Calculated properties

We ran HSE06 hybrid DFT on the (V_{O} + V_{Ti}) complex in anatase TiO2 [I41/amd] (charge -1, spin 1/2, about Cs symmetry, nucleus: Ti with 6 O at 1.80 to 2.18 Å, 1.98 Å from the atom with the most spin, mean of 2 alike) (remark: this charge is never the stable one) and found that its smallest-magnitude principal value of the ⁴⁷Ti hyperfine tensor is 4.18 MHz, its ⁴⁷Ti hyperfine matrix eigenvalue with the second-largest absolute value is 4.53 MHz, its principal value of A(⁴⁷Ti) with the largest magnitude is 4.77 MHz and its a_iso^core(⁴⁷Ti) is -1.43 MHz.